First-principles data

Crystal & Space group & Case & experiment & Theory & Remark & net magnetization [μ_B/atom] \\
\hline
AlCu$_{2}$Mo & F$\bar{4}$3m, no. 216 & in the unit cell of NiCu$_{2}$Al & - & RPBE & doubtful & 0.3 \\
AsSe$_{4}$V & P$\bar{6}$m2, no. 187 & - & - & PW91 & - & 0.2 \\
AlCu$_{2}$Fe$_{2}$In & P$\bar{6}$m2, no. 187 & external pressure of 2.5 GPa & - & PW91 & - & 0.7 \\
AlCrCsO$_{4}$ & Imm2, no. 44 & - & - & DFT-r2SCAN & - & 0.0 \\
MnNbS$_{4}$ & Amm2, no. 38 & under biaxial strain of +2.4% in the (100) plane & - & DFT-PBE & - & 0.0 \\
H12CrAs4Cl2I & C2/m & - & - & PBE0 & - & 0.1 \\
Al$_{3}$Co$_{2}$Cu & C2/m, no. 12 & - & - & DFT-PBEsol & - & 0.2 \\
tetragonal spinel Mn$_{2}$O$_{4}$Zn & - & +2.4% [001] uniaxial strain & - & DFT-PBE & not the ground state & 1.1 \\
Ni$_{3}$O$_{5}$Sr$_{2}$ & Immm, no. 71 & - & - & PBE+U & - & 0.0 \\
Ni & Im$\bar{3}$m, no. 229 & - & Ni (bcc, Im-3m): saturation moment per atom 0.52 μB (film, grown on GaAs(100), thickness up to 3.5 nm) & optB86b-vdW & - & 0.5 \\
VPBr & - & sheet, +2% biaxial strain in its plane & - & DFT-r2SCAN & doubtful & 0.2 \\
NiO & Fm$\bar{3}$m, no. 225 & under biaxial strain of -0.8% in the (110) plane & - & DFT-r2SCAN & not the ground state & 1.0 \\